DFT-PBEsol predicts that Ga2AlTe4 (space group P1) has a DOS within ~0.4 eV of EF of 0.239 states/eV per atom and an energy relative to the ordered I-42m structure of 9.522 meV per atom.
DFT-PBEsol gives TiMo2Co (space group Imm2) (AFM ↑↓↑↓) a DOS within ~0.4 eV of EF of 1.009 states/eV per atom, a max. atomic spin moment ms of 0.986 μB and an energy referenced to the solution from a parallel initial spin alignment of -5.344 meV per Co atom.
DFT-PBEsol predicts that Ba3Sr3Zn2CdIn3 (space group Imm2) has a DOS within ~0.4 eV of EF of 0.713 states/eV per atom.
vdW-DF-C09 predicts that Co2AgS4 (space group Fd-3m) has a DOS within ~0.4 eV of EF of 0.575 states/eV per atom.
WC gives Li2CaAsP (space group Fmm2) (Fmm2 order) a DOS within ~0.4 eV of EF of 0.177 states/eV per atom.
SCAN+rVV10 gives Pt6In8Si (space group R-3) a DOS within ~0.4 eV of EF of 0.227 states/eV per atom.
DFT-PBEsol gives Cu2SnTe3 (space group Cm) (ordered, space group Imm2) a DOS within ~0.4 eV of EF of 0.233 states/eV per atom.
r2SCAN+D3(BJ) gives HfZr3STe7 (space group P3m1) ((0001)-plane biaxial strain: -1.6%) a DOS within ~0.4 eV of EF of 0.266 states/eV per atom, a strain energy per atom of 4.986 meV per atom and a mean in-plane stress σ∥ (positive = tensile) of -1.571 GPa.
DFT-PBEsol gives InAs4Al2N7 (space group R3m) a DOS within ~0.4 eV of EF of 0.207 states/eV per atom.
DFT (LDA) predicts that Mn2Ag2AsS6 (space group C2/m) (magnetic ordering: ferromagnetic) has a DOS within ~0.4 eV of EF of 0.568 states/eV per atom, an electron spin polarization in an energy window around EF of -40.81 % and a max. atomic spin moment ms of 2.330 μB.
DFT-r2SCAN gives Co5Al7 (space group Amm2) (+3% shear strain between [100] and [010]) a DOS within ~0.4 eV of EF of 0.715 states/eV per atom, an electron spin polarization in an energy window around EF of -34.14 % and a max. atomic spin moment ms of 1.252 μB.
WC predicts that Mn2Pd3Al (space group P4mm) (spin polarisation off) has a DOS within ~0.4 eV of EF of 1.425 states/eV per atom.